Calculated properties

Ti diffusion along the coincidence interface of Cu(111) with Ti-terminated TiN(111), matched at 4:3 surface cells, rotated by 30°, TiN strained by -2.4% and -2.4% / RPBE (remark: the same calculation in r2SCAN missed its lab check; an idealized interface; may depend on the cell's width) / activation energy including any defect formation (along [-101]) 1.42 eV / activation energy including any defect formation (along [1-21]) 1.42 eV / activation energy in the easiest direction minus the bulk's -0.20 eV / activation energy in the easiest direction minus the bulk's, plus the segregation energy -0.41 eV
Mg diffusion along the coincidence interface of Cu(111) with bcc Ta(110), matched at 14:10 surface cells, rotated by 10.2°, Ta strained by 3.1% and -2.7% / RPBE (remark: the same calculation in r2SCAN missed its lab check; an idealized interface) / activation energy including any defect formation (along [-101]) 1.44 eV / activation energy including any defect formation (along [1-21]) 1.44 eV / activation energy in the easiest direction minus the bulk's -0.10 eV / activation energy in the easiest direction minus the bulk's, plus the segregation energy -0.26 eV
Si diffusion along the Σ11 (332)[1-10] symmetric tilt grain boundary in bcc W / r²SCAN (remark: this method missed its lab check) / activation energy including any defect formation (along [1-10]) 3.85 eV / activation energy including any defect formation (along [11-3]) 2.87 eV / activation energy in the easiest direction minus the bulk's -2.38 eV / activation energy in the easiest direction minus the bulk's, plus the segregation energy -3.73 eV
diffusive transport of germanium along the Σ3[1-10](111) symmetric tilt GB in copper (fcc) / r²SCAN (remark: this method missed its lab check) / activation energy including any defect formation (along [1-10]) 1.76 eV / activation energy including any defect formation (along [11-2]) 1.76 eV / activation energy in the easiest direction minus the bulk's 0.01 eV / activation energy in the easiest direction minus the bulk's, plus the segregation energy 0.00 eV
Nb diffusion along the Σ17 (530)[001] symmetric tilt grain boundary in bcc Mo / PBEsol (remark: the same calculation in r2SCAN missed its lab check) / activation energy including any defect formation (along [001]) 3.08 eV / activation energy including any defect formation (along [3-50]) 3.35 eV
diffusion of S along the boundary of a Σ7 (321)[-111] symmetric tilt bicrystal of fcc Ir / r²SCAN (remark: this method missed its lab check) / activation energy including any defect formation (along [-111]) 2.25 eV / activation energy including any defect formation (along [1-45]) 2.57 eV / activation energy in the easiest direction minus the bulk's -0.46 eV / activation energy in the easiest direction minus the bulk's, plus the segregation energy -2.50 eV
diffusion of nitrogen in bulk ruthenium / RPBE (remark: the same calculation in r2SCAN missed its lab check) / activation energy including any defect formation 0.88 eV
phosphorus interfacial diffusion at the coincidence-lattice interface of Rh(111) against Si3N4(0001) in its β phase, matched at 25:3 surface cells, rotated by 30°, Si3N4 strained by 2% and 2% / r²SCAN (remark: this method missed its lab check; an idealized interface) / activation energy including any defect formation (along [-101]) 2.06 eV / activation energy including any defect formation (along [1-21]) 2.06 eV / activation energy in the easiest direction minus the bulk's -0.01 eV / activation energy in the easiest direction minus the bulk's, plus the segregation energy -1.89 eV
boron grain boundary diffusion in fcc rhodium at the Σ9 (114)[1-10] symmetric tilt GB / r²SCAN (remark: this method missed its lab check) / activation energy including any defect formation (along [1-10]) 0.89 eV / activation energy including any defect formation (along [22-1]) 2.14 eV / activation energy in the easiest direction minus the bulk's -1.28 eV / activation energy in the easiest direction minus the bulk's, plus the segregation energy -1.89 eV